monoclinic W2Mo2S5Se3 [Cm] by PBE+D3(BJ) => lattice parameter along the a axis 12.46 angstrom, b 3.204 angstrom, unit-cell parameter c 11.08 angstrom, mass density 7.251 g/cm3, mean nearest-neighbor separation 2.431 angstrom, β (conventional cell) 97.84 deg
rhombohedral La3ScO6 [R3], Hf_La defect (site 3 of 3), 1/9 substitution by HSE06 hybrid DFT => calculated widest gap in the density of states around E_F 3.551 eV, calculated electronic gap between occupied and empty levels 1.117 eV, net spin magnetization integrated over the cell 1 μB, maximum site-projected spin moment 0.083 μB
nickel monosilicide, (001)-oriented film, approx. thickness 11 Å, Co instead of the outermost Ni by GGA-PBE => average DOS within approximately ±0.2 eV of the Fermi level 0.388 states/eV per atom
(010)-oriented monoclinic CdTaVO6 surface [Cm], 5.5 Å thick layer by GGA-PBEsol => surface energy per unit area 0.81 J m-2
rhombohedral barium hexafluoroplumbate [R-3m], F_i[0] defect, +1.6% biaxial (0001) strain, 24-atom supercell, elemental reference states by GGA-PBEsol => formation enthalpy 0.78 eV
(100)-oriented tetragonal strontium hydride bromide surface [P4/nmm], 12.5 Å thick layer by HSE06@PBE => conduction band minimum below the vacuum level 1.22 eV
rhombohedral Al2AsSb [R3m], As_Al[0] defect (next to 3 As and 1 Sb), relative to the pure elements, supercell of 28 atoms by MACE-MPA-0 (machine-learned potential) => formation enthalpy 1.57 eV
GeSi5 [Imm2], (100) surface, 3.9 Å film, hydrogen-capped by r2SCAN meta-GGA => surface formation energy with respect to the bulk and H2 molecules 0.162 J m-2